Calculated properties

Crystal  Space group  Theory  Formation energy from the elements [eV per atom]
La2ZnPdO6  P21/c  HSE06  -2.24
orthorhombic iron diboride  Pnma  r2SCAN  -0.14
cubic HgSi2O4  F-43m  r2SCAN  -2.42
tetragonal La3Ti2N6  I4/mmm  r2SCAN  -1.63
tetragonal Mn5GeB2  I4/mcm  r2SCAN  -0.26
CsHf4O7N  C2/c  r2SCAN  -3.26
SnGe7  I-42m  HSE06  0.03
orthorhombic NiTi11O24  Pmmm  r²SCAN+U  -3.05
Ni2Pt  C2/m  r2SCAN  -0.08
trigonal K2ScTe2  P-3m1  r²SCAN+rVV10  -1.17
hexagonal PbBe4HfO7  P63mc  r2SCAN  -2.87
cubic cadmium perrhenate  Pa-3  HSE06  -1.55